At the r2SCAN+U level, Cs3Fe3Os4O16 (P-43m) shows a volumetric mass density of 4.97 g cm⁻³ and an energy relative to competing phases of 38 meV per atom.
According to r2SCAN+rVV10, Mo2MgSe7 (P-3m1, no. 164) has a volumetric mass density of 5.67 g cm⁻³, an energy relative to competing phases of 308 meV per atom, a crystal binding energy relative to isolated atoms of 3.72 eV/atom and a density of states at the Fermi level of 0.48 per eV per atom.
According to r²SCAN, Li2B3H11 (Cmmm, no. 65) has a volumetric mass density of 0.71 g cm⁻³ and a crystal binding energy relative to isolated atoms of 3.23 eV/atom.
According to r2SCAN+U, MoCrO5 (P-1, no. 2) has a volumetric mass density of 3.86 g cm⁻³ and an energy relative to competing phases of 83 meV per atom.
At the r²SCAN level, KNaTiF6 (P21/c) shows a volumetric mass density of 2.75 g cm⁻³, an energy relative to competing phases of 11 meV per atom and a crystal binding energy relative to isolated atoms of 4.81 eV/atom.
At the r²SCAN level, Tl2Si2O7 (C2/m, no. 12) shows a volumetric mass density of 6.79 g cm⁻³, an energy relative to competing phases of 17 meV per atom and a crystal binding energy relative to isolated atoms of 4.99 eV/atom.
At the r²SCAN level, Zn3Ge3N4 (P2_1, no. 4) shows a volumetric mass density of 6.13 g cm⁻³, an energy relative to competing phases of 89 meV per atom, a crystal binding energy relative to isolated atoms of 3.70 eV/atom and a density of states at the Fermi level of 0.09 per eV per atom.
According to r²SCAN, Ca3CSe (C2/m) (no spin) has a volumetric mass density of 2.45 g cm⁻³, a crystal binding energy relative to isolated atoms of 4.23 eV/atom and a density of states at the Fermi level of 0.441 per eV per atom.
According to r²SCAN, NaSiBO4 (P6_3, no. 173) has a volumetric mass density of 2.92 g cm⁻³, an energy relative to competing phases of 9 meV per atom and a crystal binding energy relative to isolated atoms of 6.05 eV/atom.
At the r2SCAN+rVV10 level, Bi3Sn2Ag (P3m1, no. 156) shows a volumetric mass density of 8.41 g cm⁻³, an energy relative to competing phases of 22 meV per atom, a crystal binding energy relative to isolated atoms of 2.93 eV/atom and a density of states at the Fermi level of 0.13 per eV per atom.
According to r²SCAN, MnAl2Sn (Pmmn) has a volumetric mass density of 5.46 g cm⁻³, an energy relative to competing phases of 67 meV per atom, a crystal binding energy relative to isolated atoms of 3.55 eV/atom and a density of states at the Fermi level of 0.33 per eV per atom.
According to r²SCAN, Fe4Lu2GeSiC2 (Cm, no. 8) has a volumetric mass density of 8.57 g cm⁻³, an energy relative to competing phases of 357 meV per atom, a crystal binding energy relative to isolated atoms of 5.17 eV/atom and a density of states at the Fermi level of 0.54 per eV per atom.